Simulation summary

formula, case, theory, d_min(C–H) [angstrom], length of the longest carbon–hydrogen bond [angstrom], d(C–O) [angstrom], bond distance R(C–C) [angstrom], Δz above the uppermost heavy atom of the adsorbate-free surface [angstrom]
OH-terminated α-cristobalite SiO2(101) bearing 4.9 single Si–OH groups per square nanometer, "C atom (in a molecule with no bond to the surface; bonded to 2 H, O and C) of intact adsorbed SiMe3(OEt), areal coverage of 0.61 per square nanometer", r2SCAN+rVV10, 1.09, 1.10, 1.44, 1.51, 1.8